{"formula": "α-cristobalite SiO2(101) with 4.9 single silanols per nm²", "case": "band of the symmetric C-H stretch of CH2 bonded to C and O (3 modes per cell) at the reacting site after the step O-H* + Hf(OEt)4 → O-Hf(OEt)3* + EtOH, 1.6 nm² cell", "xc": "r²SCAN+rVV10", "remark": "not checked against measurements; the product may have lower forms", "infrared intensity I⊥ (per cell, field perpendicular to the surface plane) [km/mol]": 99}